Computed values

crystal & space group & case & theory & remark & result \\
\hline
a-In-Zn-O (cation ratio In:Zn = 1:1) & - & In atom (bonded to 6 O; 3.73 Å from the defect) at an O vacancy holding one H (charge -1; as H on metal; the missing O was bonded to 2 In and 1 Zn; nearest metals In at 1.6 Å, In at 1.8 Å, Zn at 2.3 Å, In at 3.2 Å and In at 3.3 Å) & LAK on r²SCAN geometries & such values missed their lab check, which had only other elements; a learned potential made the glass; the structure isn't a minimum in HSE06; it may ionize in a larger cell; metals trap two of the electrons, and in HSE06 such forms are almost never as stable as charge +1 & ¹¹⁵In NQCC (C_Q) 236 MHz \\
the gas-phase reaction Te(OiPr)2 + NH3 → Te(NH2)(OiPr) + iPrOH & - & - & ωB97M-V//PBE0-D3(BJ) & not checked against measurements & reaction enthalpy ΔHr at T = 298 K 11.4 kJ mol⁻¹; ΔGr at 298 K and 1 bar -1 kJ mol⁻¹; ΔGr at 500 K and 1 bar -11 kJ mol⁻¹; ΔGr at 700 K and 1 bar -21 kJ mol⁻¹ \\
cubic CeO2 & - & Ti dopant on a Ce site, growth conditions chosen to minimise the dopant's formation energy, chemical potentials of -5.04 eV (Ti) and -6.21 eV (Ce) referenced to the elements & r²SCAN with HSE06 band edges & not checked against measurements & ΔEf(q = +4) with the Fermi energy at the VBM -2.25 eV; ΔEf(q = +3) with the Fermi energy at the VBM -1.87 eV; ΔEf(q = +2) with the Fermi energy at the VBM -0.96 eV; ΔEf(q = +1) with the Fermi energy at the VBM 0.85 eV; ΔEf(q = 0) with the Fermi energy at the VBM 1.70 eV; formation energy with the Fermi level at midgap 1.70 eV \\
gas-phase reaction SnCl3(NHMe) → SnCl3 + NHMe & - & - & a collision-limit estimate on ωB97M-V//PBE0-D3(BJ) & not checked against measurements & upper limit of log10 k∞ (k∞ in s⁻¹) at 200 °C -10.7; upper limit of log10 k∞ (k∞ in s⁻¹) at 300 °C -5.6; upper limit of log10 k∞ (k∞ in s⁻¹) at 400 °C -2.0 \\
4H-SiC & P63mc & Fe on Si's site, 4H polytype, charge -1, spin 5/2, on the hexagonal site of Si, about C3v symmetry, nucleus: Fe with 4 C at 2.00 to 2.01 Å, part of the defect and with the most spin & hybrid DFT (HSE06) & - & Voronoi spin population of the atom 3.961 electrons; s contribution to the site's PAW-sphere spin magnetisation 0.023 electrons; site-projected net spin of p character (PAW sphere) 0.137 electrons; d-orbital spin population in the atom's PAW sphere 3.657 electrons \\
adsorbed O atom on CH2CHCH2-precovered Rh(111), CH2CHCH2 precoverage 3.0 × 10¹⁴ cm⁻² & - & slab cell with a surface area of 1.01 nm² & rev-vdW-DF2 & - & q_Bader(ads) -0.79 e; change in work function due to adsorption 0.10 eV; ω_max of the adsorbate (harmonic) 458 cm^-1 \\
a-HfO2 slab with 6.7 surface OH per nm² & - & reaction O-[C6H11]* + HfCl4 → O-HfCl3* + [C6H11]Cl at a full inhibitor layer of 3-hexyne (bound by hexyne + H* → C6H11*; 2.5 per nm²), in-plane cell area 1.19 nm² & r²SCAN+rVV10 & not checked against measurements; one patch of a glass that a learned potential made; the separated products may be too high & ΔEr for non-interacting reactants going to non-interacting products -0.55 eV \\
zirconium-doped rocksalt Al0.75Sc0.25N, dopant site fraction 12.5%, compensating cation-vacancy site fraction 4.17% & - & σ = 0, single SQS configuration, Al28Sc12Zr6N48 & r²SCAN+rVV10 & - & mean Al charge state from Bader partitioning, positive for electron loss 2.52 e; mean Sc charge state from Bader partitioning, positive for electron loss 1.89 e; mean Zr charge state from Bader partitioning, positive for electron loss 2.34 e; mean N charge state from Bader partitioning, positive for electron loss -2.24 e \\
perovskite CaTiO3 with 1 Y for Ti and 1 interstitial H in 8 formula units & - & lowest arrangement found, stress-free, space group P1, pseudocubic axes a ≤ b ≤ c & DFT (PBEsol) & not checked against measurements & a-axis lattice constant 3.834 Å; b lattice parameter 3.871 Å; c lattice parameter 3.892 Å; volume per formula unit 57.74 Å³; average cation–anion–cation bond angle between linked octahedra 150.0 degrees; greatest deviation of any interaxial angle from 90° 1.8 degrees \\
amorphous mixed oxide of indium, gallium and zinc in the atomic proportions 3:1:2 & - & O atom (bonded to 3 In and 1 Zn; to 3 In without the defect; 2.83 Å from the defect) at interstitial H (charge -1; as H on metal; nearest metals Zn at 1.8 Å, In at 1.8 Å, Ga at 2.3 Å, Zn at 2.6 Å and In at 3.5 Å) & HSE06 on r²SCAN geometries & such values missed their lab check; a learned potential made the glass; usually not the lowest form at this charge; the sign means little, as η is near 1 & ¹⁷O C_Q -3.72 MHz \\
Br substituting for one Si atom at a depth of 2.5 Å in Si-terminated tetragonal WSi2(112) & - & - & rev-vdW-DF2 & metastable, as a structure with a displaced host atom lies lower & vertical position of Br above the clean surface's outermost atoms -2.44 Å; Br displacement from the ideal lattice site 0.08 Å; nearest-neighbor Br–W distance 2.59 Å; nearest-neighbor Br–Si distance 2.72 Å; Bader charge on Br -0.52 e; greatest distance moved by a host atom 0.49 Å \\
t-phase HfO2 (space group P42/nmc) with 12.5 cation% Gd and 12.5 cation% Nb & - & σ = 0, single SQS configuration, Hf24Gd4Nb4O64 & DFT-LDA & the same calculation in r2SCAN+rVV10 missed its lab check & energy relative to the polar orthorhombic Pca2_1 phase -2.5 meV per formula unit \\